Computed values

- In-Ga-Zn oxide (amorphous, 4:2:3 metal atomic ratio), O atom (bonded to 3 In and 1 Zn; 3.16 Å from the defect) at an O vacancy holding one H (charge +1; as H on metal; the missing O was bonded to 3 In; nearest metals In at 2.0 Å, In at 2.2 Å, In at 2.2 Å, Ga at 3.0 Å and Zn at 3.1 Å): HSE06 on r2SCAN geometries (remark: such values missed their lab check; a learned potential made the glass) ¹⁷O NMR quadrupolar coupling parameter C_Q -4.00 MHz